Calculated properties

We ran HSE06 on La4Pt2Zn3Ag3 [Fmm2] and found that its formation enthalpy is -0.64 eV per atom.
We ran PBEsol on La3YSe8 [Cm] and found that its mean clamped-ion dielectric constant is 10.06 and its isotropically averaged refractive index n(λ → ∞) is 3.172.